{"formula": "beta-Si3N4", "sg": "P6_3/m", "case": "missing Si atom, charge 0, spin 1, about Cs symmetry, nucleus: N with 2 Si at 1.70 to 1.71 Å, with the most spin, mean of 2 alike", "xc": "r2SCAN on HSE06 geometries", "¹⁴N NQCC [MHz]": 5.29, "net unpaired spin inside the atomic Voronoi polyhedron [electrons]": 0.769}